DFT results

DD-RSH-CAM run on rubidium molybdenyl iodate (RbMoO3(IO3)) [Pna21], vacant O site (Va_{O}), site 4a: 0.06 0.52 0.97 (remark: further charges may be stable) finished: ε(2+/+) − Ev = 3.13 eV, Ec − ε(2+/+) = 1.99 eV
HSE06 hybrid DFT run on BaCaZnP2 [Cmc21], P vacancy, site 4a at 0 0.45 0.51 (remark: further charges may be stable) finished: ε(2+/+) − Ev = 0.50 eV, Ec − ε(2+/+) = 0.69 eV, ε(+/0) − Ev = 1.18 eV, Ec − ε(+/0) = 0.02 eV
DD-RSH-CAM run on lanthanum oxysulphate (La2O2(SO4)) [C2/c], O self-interstitial (O_{i}) finished: ε(2+/0) − Ev = 1.99 eV, Ec − ε(2+/0) = 6.57 eV, ε(0/−) − Ev = 4.37 eV, Ec − ε(0/−) = 4.18 eV, ε(−/2−) − Ev = 4.59 eV, Ec − ε(−/2−) = 3.96 eV
HSE06 hybrid DFT run on BaCaMgPSb [Cmc21], C dopant on a P site (C_{P}) finished: ε(0/−) − Ev = 0.60 eV, Ec − ε(0/−) = 0.70 eV
r2SCAN with HSE06 band edges run on tribarium silicate (Ba3SiO5) [I4/mcm], C dopant on an O site (C_{O}), Wyckoff position 16l (0.13, 0.63, 0.34) (remark: further charges may be stable) finished: ε(−/2−) − Ev = 3.19 eV, Ec − ε(−/2−) = 1.82 eV
HSE06 hybrid DFT run on m-hafnium dioxide, La–Nb defect pair (La_{Hf}–Nb_{Hf}) finished: ε(−/2−) − Ev = 4.76 eV, Ec − ε(−/2−) = 0.92 eV
HSE06 hybrid DFT run on S4SnSr2 [Ama2], S-on-Sn antisite (S_{Sn}) (remark: further charges may be stable) finished: ε(2+/0) − Ev = 1.29 eV, Ec − ε(2+/0) = 2.32 eV, ε(0/2−) − Ev = 2.19 eV, Ec − ε(0/2−) = 1.42 eV
HSE06 hybrid DFT run on barium metaantimonate (BaSb2O6) [P-31m], C dopant on an O site (C_{O}) (remark: further charges may be stable) finished: ε(−/2−) − Ev = 4.20 eV, Ec − ε(−/2−) = 0.63 eV
HSE06 hybrid DFT run on Ag2GeMgS4 [I-4], vacant Mg site (Va_{Mg}) (remark: further charges may be stable) finished: ε(2+/0) − Ev = 0.39 eV, Ec − ε(2+/0) = 2.04 eV, ε(0/2−) − Ev = 1.03 eV, Ec − ε(0/2−) = 1.40 eV
r2SCAN+rVV10 with HSE06 band edges run on AsBi2S2 [C2/m], H interstitial (H_{i}) finished: ε(+/0) − Ev = 0.67 eV, Ec − ε(+/0) = 0.00 eV
HSE06 hybrid DFT run on At5Br3K8 [R-3m], O dopant on a Br site (O_{Br}) finished: ε(+/0) − Ev = 1.09 eV, Ec − ε(+/0) = 2.92 eV, ε(0/−) − Ev = 1.91 eV, Ec − ε(0/−) = 2.10 eV
HSE06 hybrid DFT run on CdSe2Zn [P-4m2], Cd self-interstitial (Cd_{i}) (remark: further charges may be stable) finished: ε(2+/+) − Ev = 1.77 eV, Ec − ε(2+/+) = 0.07 eV, ε(+/0) − Ev = 1.82 eV, Ec − ε(+/0) = 0.02 eV